Simulation summary

According to PBEsol, Si2GeSn (space group R3m) (-0.5% uniaxial strain along [0001]) has a DOS near E$_{F}$ (about ±0.2 eV) of 0.058 states/eV per atom.
At the PBEsol level, FePt2Ni9 (space group P4/mmm) (+3% biaxial strain in the (110) plane) shows an a of 3.587 Å, a c lattice constant of 10.99 Å, a density of 11.46 g/cc, an avg. NN distance r$_{NN}$ of 2.474 Å, a shortest Pt–neighbor distance in the first coordination shell of 2.475 Å and a longest center-to-vertex distance in the Pt coordination polyhedron of 2.620 Å.
At the PBEsol level, Hf$_{2}$NbMoN$_{4}$ (space group P-6m2) (+1% biaxial strain parallel to (0001)) shows an a of 3.029 Å, a c lattice constant of 10.91 Å, a density of 11.53 g/cc, an avg. NN distance r$_{NN}$ of 2.204 Å, a shortest Nb–neighbor distance in the first coordination shell of 2.200 Å and a longest center-to-vertex distance in the Nb coordination polyhedron of 2.200 Å.
At the r2SCAN level, Pb$_{3}$Zr$_{2}$TiO$_{9}$ (space group Pm) shows a V/N of 14 Å3/atom.
At the SevenNet-0+D3(BJ) (machine-learned potential) level, SnSiO4 (space group P63mc) shows a V/N of 23 Å3/atom.
At the LDA level, bcc V shows a DOS near E$_{F}$ (about ±0.2 eV) of 1.667 states/eV per atom and an average Fermi velocity of 4.227 10⁵ m/s.
According to LDA, PdPtSbBi (space group P3m1) (remark: doubtful: it includes the strain energy of another functional's geometry) has a formation energy of -0.4 eV/atom.
According to HSE06, RbKH4N2 (space group Pm) (-1.5% uniaxial strain along [100]) has a calculated electronic band gap of 3.7 eV.
At the PBEsol level, HfZrSe4 (space group P-4m2) shows an a of 4.572 Å, a c lattice constant of 6.624 Å, a density of 7.022 g/cc, an avg. NN distance r$_{NN}$ of 2.661 Å, a shortest Se–neighbor distance in the first coordination shell of 2.655 Å and a longest center-to-vertex distance in the Se coordination polyhedron of 3.334 Å.
At the PET-MAD-S 1.6 (machine-learned potential) level, Ge5Si9 (space group R3m) shows a stiffness matrix element C44 of 44.20 GPa, a VRH Poisson's ratio of 0.244, an estimated Vickers hardness (empirical correlation) of 7.513 GPa, a polycrystalline longitudinal elastic wave velocity v$_{l}$ of 6.502 km s⁻¹, a speed of sound (shear waves, polycrystal) of 3.785 km s⁻¹ and a Debye temperature derived from elastic moduli of 452.9 K.
According to PBEsol, Ta$_{2}$WMo$_{2}$ (space group I4mm) (-1.5% biaxial strain parallel to (001)) has a V/N of 16 Å3/atom.
At the LDA level, 10H-ZnS (-1% axial strain in the [11-20] direction) shows a harmonic mean of the directional hole effective masses of 0.401 m_e. In experiments on unstrained ZnS (phase not stated), the hole mass is 0.59 m_e.
According to rev-vdW-DF2, SnSeTe (space group P6$_{3}$mc) has a lowest zone-center optical phonon frequency (negative if imaginary) of -49.20 1/cm.
According to PBE, SnSi$_{5}$C$_{6}$ (space group Cm) (-2% biaxial strain parallel to (001)) has a V/N of 11 Å3/atom.
At the r2SCAN level, TaNbO5 (space group P21/m) (+2.25% shear strain between [100] and [010]) shows a calculated electronic band gap of 2.5 eV.
According to PET-OMat-S+D3(BJ) (machine-learned potential), Ba$_{4}$Hf$_{3}$ZrS$_{12}$ (space group P-1) (-2% axial strain in the [001] direction) has a V/N of 24 Å3/atom.